First-principles data

(331) intermetallic Ti<sub>2</sub>MnCo surface (space group Fm-3m, cubic) by r²SCAN → γ<sub>surf</sub> 2.39 J/m2
(301) filled skutterudite CaFe<sub>4</sub>As<sub>12</sub> surface by r²SCAN → γ<sub>surf</sub> 1.08 J/m2
manganese aluminum silicide (Mn<sub>4</sub>Al<sub>3</sub>Si<sub>5</sub>) (space group P4mm, tetragonal), (100)-oriented surface by r²SCAN → γ<sub>surf</sub> 1.45 J/m2
bismuth iridium oxide (Bi<sub>2</sub>Ir<sub>2</sub>O<sub>7</sub>) (space group Fd-3m, cubic), (111)-oriented surface by r²SCAN → γ<sub>surf</sub> 1.16 J/m2
Mn3Fe4Pd (space group Fmmm), (011) surface by r²SCAN → γ<sub>surf</sub> 1.74 J/m2
AsTeCl (space group Pnma), (201) surface by r2SCAN+rVV10 → γ<sub>surf</sub> 0.27 J/m2
lanthanum gadolinium oxide (La<sub>4</sub>GdO<sub>7</sub>) (space group R-3m, rhombohedral), (01-12)-oriented surface by r²SCAN → γ<sub>surf</sub> 0.64 J/m2
hafnium silicide (Hf<sub>2</sub>Si) (space group I4/mcm, tetragonal), (332)-oriented surface by r²SCAN → γ<sub>surf</sub> 2.35 J/m2
copper nickel oxide (CuNiO<sub>2</sub>) (space group Cmme, orthorhombic), (010)-oriented surface by r2SCAN+U (remark: may be polar) → γ<sub>surf</sub> 1.18 J/m2
(100) intermetallic LiCdBi surface (space group F-43m, cubic) by r2SCAN+D4 → γ<sub>surf</sub> 0.51 J/m2
hafnium iron phosphide (HfFeP) (space group P-62m, hexagonal), (11-21)-oriented surface by r²SCAN → γ<sub>surf</sub> 1.81 J/m2
cyclododecasulfur (S), (100)-oriented surface by r2SCAN+rVV10 → γ<sub>surf</sub> 0.13 J/m2
Ba2BiGaO6 (space group Fm-3m), (210) surface by r²SCAN → γ<sub>surf</sub> 1.02 J/m2
barium strontium calcium silicide (BaSrCa<sub>2</sub>Si<sub>2</sub>) (space group Pmn2<sub>1</sub>, orthorhombic), (001)-oriented surface by r²SCAN → γ<sub>surf</sub> 0.65 J/m2
ScCoPdIn (space group P4/nmm), (113) surface by r2SCAN+rVV10 → γ<sub>surf</sub> 1.87 J/m2
(110) SbO<sub>2</sub> surface (space group C2, monoclinic) by r²SCAN (remark: may be polar) → γ<sub>surf</sub> 0.49 J/m2
(0001) RbLa<sub>2</sub>C<sub>6</sub>O<sub>6</sub>N<sub>6</sub>Cl surface (space group P6<sub>3</sub>/m, hexagonal) by r2SCAN+rVV10 → γ<sub>surf</sub> 0.33 J/m2
lithium manganese nitride (Li<sub>2</sub>MnN<sub>2</sub>) (space group P4<sub>2</sub>/nmc, tetragonal), (112)-oriented surface by r²SCAN (remark: perhaps lowered by a distortion) → γ<sub>surf</sub> 0.42 J/m2
Ba2SiTe4 (space group P21/m), (10-1) surface by r²SCAN → γ<sub>surf</sub> 0.20 J/m2
(01-18) ScCr<sub>2</sub>W<sub>2</sub>O<sub>3</sub>F<sub>9</sub> surface (space group R32, rhombohedral) by r2SCAN+U → γ<sub>surf</sub> 1.02 J/m2
rubidium silver tungsten sulfide (Rb<sub>8</sub>Ag<sub>2</sub>WS<sub>8</sub>) (space group C2, monoclinic), (010)-oriented surface by r²SCAN → γ<sub>surf</sub> 0.19 J/m2
ZrTiVMnGe2 (space group Pmc21), (111) surface by r²SCAN → γ<sub>surf</sub> 1.95 J/m2
chromium gallium nitride (Cr<sub>2</sub>GaN) (space group P6<sub>3</sub>/mmc, hexagonal), (10-10)-oriented surface by r²SCAN → γ<sub>surf</sub> 1.48 J/m2
(102) BeCN<sub>2</sub> surface (space group Pc, monoclinic) by r²SCAN (remark: may be polar) → γ<sub>surf</sub> 1.21 J/m2